DFT results

baddeleyite (ZrO<sub>2</sub>), Sr atom occupying a Zr lattice site (Sr<sub>Zr</sub>), charge -1, spin 1/2, about C1 symmetry, nucleus: Zr with 7 O at 2.05 to 2.26 Å, 6.83 Å from the atom with the most spin by PBEsol on HSE06 geometries (remark: this charge is never the stable one) => ⁹¹Zr nuclear quadrupole coupling constant (NQCC) -21.7 MHz, integrated spin magnetization in the atom's Voronoi volume 0.000 electrons